Calculated properties

Within r2SCAN meta-GGA, Au4Ga2Sn5 (C2/m) is found to have a mean Au Bader volume of 25.1 Å³, a mean Ga Bader volume of 16.4 Å³ and a mean Sn Bader volume of 23.0 Å³.
Within HSE06 hybrid DFT, CH4BaN6O4 (P-1) is found to have a calculated Eg^dir of 4.27 eV and a bandgap calculated with spin–orbit coupling (SOC) of 4.27 eV.
CaFeSi (P4/nmm) was studied in r2SCAN meta-GGA, where its net magnetic moment μ equals 0.00 μ_B/atom.
SrCoTeO5 (C2/c) was studied in r2SCAN+U (remark: elastically unstable), where its density ρ equals 5.39 g/cc.